Formula	Space group	Case	Functional	Remark	Result
clean Ru(0001) surface	-	reaction TiCl4 → TiCl3* + Cl* at a full inhibitor layer of aniline (bound by aniline → C6H6N* + ½ H2; 1.9 per nm²), less one molecule per cell,, 1.57 nm² cell, gas at 10 Pa	transition-state theory on r2SCAN+rVV10	not checked against measurements; from a constrained structure, not a true saddle; other bonds change too; the product can fall back, so it assumes a further step that takes 1 s; with estimated vibrations	log10 of net reaction events per site per second at 150 °C, disregarding competing reactions 3.1; log10 of net reaction events per site per second at 250 °C, disregarding competing reactions 2.7; log10 of net reaction events per site per second at 350 °C, disregarding competing reactions 2.4
baddeleyite-type HfO₂	-	vacancy–carbon defect pair (V_O–C_O), in its lowest form at each charge	HSE	not checked against measurements	ΔEf (q = 0) at a hydrostatic volume change ΔV/V0 = -1.5% 95 meV; ΔEf (q = 0) at a hydrostatic volume change ΔV/V0 = +1.5% -80 meV; strain-induced shift in formation energy under -2% in-plane biaxial strain on (001), charge state q = 0 70 meV; strain-induced shift in formation energy under +2% in-plane biaxial strain on (001), charge state q = 0 -118 meV; strain-induced shift in formation energy for charge state q = 0, uniaxial stress along [100], ε = -1% 31 meV; strain-induced shift in formation energy for charge state q = 0, uniaxial stress along [100], ε = +1% -31 meV
polar o-ZrO₂ with 12.5% of the cations replaced by Ce	-	(001) film at +2% biaxial strain, one quasi-random Zr28Ce4O64 cell, single domain, axis 1 the long one and 3 along the polarization as counted from fluorite	LDA	not checked against measurements	second-order elastic constant C44 77 GPa; second-order elastic constant C55 70 GPa; second-order elastic constant C66 96 GPa
organosilicate glass (SiCOH) with two methyl groups to three Si (modelled as Si27C18O45H54)	-	reaction Si-O + H2 → Si-H + H-O of one molecule with one Si-O bond, at one 1.64 Å bond picked as typical, with the attacked Si bonded to 3 O and 1 C, and the leaving O to 2 Si at an angle of 138° to the bond	transition-state theory on r2SCAN+rVV10	not checked against measurements; the glass is a bond-switching model; may be several orders of magnitude too high; no tunnelling or back reaction	decadic logarithm of the rate coefficient in s⁻¹ for a molecule in the site neighbouring the bond at 25 °C -36.9; log10 of the reaction rate per bond in s⁻¹ at 25 °C, in equilibrium with the gas at 1 bar -40.8
a-InGaZnO₄ at a low density of 5.53 g/cm³	-	O atom (bonded to 1 Ga and 2 Zn at 1.86 to 2.00 Å), defect-free, quenched sample 5	r2SCAN with semicore states	such values missed their lab check; a learned potential made the glass	¹⁷O quadrupole coupling constant (C_Q) 3.28 MHz
gas-phase reaction MnCp(CO)2(PMe3) → MnCp(CO)2 + PMe3	-	-	r2SCAN-D4//PBE0-D3(BJ)	this method missed its lab check; a ground state's spin is unsure	bond dissociation enthalpy at 298 K 225.8 kJ/mol
elementary step CH₃CH₂CH₂CH₂* → CH₃CH₂CH₂CH* + H* at the Ni/Si-terminated (111) surface of NiSi	-	-	r2SCAN+rVV10//rev-vdW-DF2	not checked against measurements	ΔrE for separately adsorbed species 0.03 eV
GeCl(OH)₂–OGeH₃ + H2O (aqueous Ge–O cleavage, GeO₂ cluster model)	-	3 further explicit waters, in pure water, associative path	ωB97M-V/SMD//B3LYP-D4	this method missed its lab check	complexation free energy at 25 °C (reactant complex minus separated reactants) 12.2 kJ/mol; free energy of the Ge–O bond-forming transition state TS1 relative to the isolated reactants at 25 °C 22.0 kJ/mol; free energy of intermediate 1 (adduct) at 25 °C with respect to the separated reactants 10.6 kJ/mol; ΔG(IM2) relative to isolated reactants (adduct, T = 25 °C) 24.0 kJ/mol; Gibbs free energy change for forming the third intermediate (adduct) from the isolated reactants at 25 °C 10.7 kJ/mol; G_rel of the 4th TS (Ge–O bond-breaking step, 25 °C, separated reactants as reference) 28.2 kJ/mol
O_i in a-In-Ga-Zn-O (In:Ga:Zn = 3:2:1)	-	mean over sites, Fermi level at the conduction band minimum, against ½O2	DD-PBE0	a learned potential made the glass; not checked against measurements, and a related check on crystals missed	formation energy in charge state 0 0.89 eV; formation energy in charge state -2 -1.46 eV
one adsorbed cobalt atom at a step with a triangular microfacet (B type) on the (111) surface of platinum	-	-	GGA-PBEsol	the same calculation in r2SCAN+rVV10 missed its lab check on barriers	migration barrier on the upper terrace, by hopping 0.254 eV; energy barrier for hops parallel to the step, at its lower edge 0.278 eV; E_hop for descent over the step (from the upper edge) 0.516 eV; Ehrlich–Schwoebel barrier for hopping (step-descent saddle energy minus terrace saddle energy) 0.227 eV; push-out barrier for step descent, from the upper edge 0.524 eV; ESB for descent by exchange (descent transition state relative to terrace transition state) 0.235 eV
AlN	P63mc	inversion domain boundary of the type IDB* on (10-10), under 3% compressive strain along the plane's normal, counting the work against that constant stress	r²SCAN	not checked against measurements	fault energy per unit area 277 mJ/m²
the gas-phase dissociative ionization e⁻ + BBr2(SH) → BBr2⁺ + SH + 2 e⁻	-	-	ωB97M-V//ωB97X-D3(BJ)	not checked against measurements	0 K thermochemical limit for the reaction 11.54 eV
amorphous mixed oxide of indium, gallium and zinc in the atomic proportions 2:1:1	-	O atom (bonded to 1 In and 3 Zn; 3.12 Å from the defect) (the lower in coupling of 2 such) at interstitial H (charge -1; as H on metal; nearest metals Zn at 1.6 Å, In at 2.1 Å, Ga at 2.7 Å, Zn at 2.8 Å and In at 3.2 Å)	HSE06 on r2SCAN geometries	such values missed their lab check; a learned potential made the glass; usually not the lowest form at this charge	¹⁷O quadrupole coupling constant (C_Q) -2.73 MHz
α-cristobalite SiO2(101) with 4.9 single silanols per nm²	-	etch step (*O)Si(OH)3 + HCOOH(g) → *OH + Si(OCHO)(OH)3(g) (HCOOH breaking the last Si-O back bond; once the site has reacted with 2 H2O), 1.63 nm² cell	HSE06-D3(BJ)//r2SCAN+rVV10 with a ωB97M-V cluster correction	not checked against measurements	ΔE_ads prior to reaction (< 0 when bound) -0.85 eV; overall reaction energy (isolated reactants to isolated products) 0.89 eV; energy of the adsorbed products relative to the separated reactants -0.33 eV; desorption energy E_des of the volatile product 1.22 eV
MoF₆ + Si₂H₆ → MoHF₅ + SiH₃SiH₂F (gas-phase ligand exchange)	-	-	PBE0-D3(BJ)//ωB97X-D3(BJ)	not checked against measurements	Δ‡H at 298 K (singlet PES, referenced to separated reactants) 87.1 kJ/mol
wurtzite AlN with 16.7% Zn and 16.7% Hf on the cation sublattice	-	stress-free, one quasi-random Al32Zn8Hf8N48 cell, uniform polarization reversal through the layered hexagonal structure	r2SCAN+rVV10	this method missed its lab check; real films switch at far lower fields	theoretical intrinsic coercivity from the steepest slope of the polarization-reversal path, forward 20.3 MV/cm; intrinsic coercive field for backward switching, from the steepest slope of the energy path 20.0 MV/cm